DFT results

According to ωB97M-V//ωB97X-D3(BJ), OsBr(g) + e⁻ → Os(g) + Br⁻(g) (remark: not checked against measurements; includes a large, rough spin-orbit shift) has a thermochemical threshold at 0 K of -0.34 eV.
According to r2SCAN-D4//ωB97X-D3(BJ), the ion-pair process e⁻ + FeCl2(CO)4 → [FeCl2(CO)3]⁻ + [CO]⁺ + e⁻ (gas phase) (remark: not checked against measurements) has a thermochemical threshold at 0 K of 11.64 eV.